Calculated properties

MS0 predicts that LiYbAg<sub>2</sub>SbP (No. 156) (1 + 1 superlattice) (remark: doubtful: it includes the strain energy of another functional's geometry) has a heat of formation of -0.56 eV per atom. DFT (r2SCAN) gives Nb<sub>2</sub>NiPtGe<sub>2</sub> (No. 14) (2 + 2 superlattice) an electronic density of states near the Fermi level (within about 0.4 eV) of 0.551 states/eV per atom. MACE-MPA-0+D3(BJ) (machine-learned potential) predicts that a sheet of VSe<sub>2</sub>H (two layers, parallel, Se over V) has an interlayer binding energy E<sub>b</sub> of the two sheets of 0.519 J/m². DFT-PBEsol predicts that MoCr<sub>5</sub>AlGa (No. 25) (1 + 1 superlattice) has a heat of formation of -0.07 eV per atom. r2SCAN+SOC predicts that HfLi2Au2Hg (Cm) (remark: doubtful: it includes the strain energy of another functional's geometry) has a heat of formation of -0.37 eV per atom. PBEsol+DMFT gives LuScMn2Ru2Ge4 (C222) a largest screened d-shell local moment in the paramagnetic phase of 2.875 Bohr magnetons and an instantaneous d-shell moment (maximum over sites) of 3.176 Bohr magnetons. DFT (r2SCAN) gives BaSrOTe (No. 129) (1 + 1 superlattice) a heat of formation of -2.52 eV per atom. rev-vdW-DF2 gives SnZnTeSe (No. 156) a heat of formation of -0.29 eV per atom.